Computed values

[rev-vdW-DF2] RhCl(CO)2 adsorbed on Rh(211) precovered with 7.5 CH3 per nm², 1.07 nm² cell (remark: this method missed its lab check on clean surfaces; the layer rearranges into a higher form than its reference, and a lower one may exist; an adsorbed state may be short-lived; it may split as it lands): change in adsorption energy from the clean surface (positive if weaker) = 2.40 eV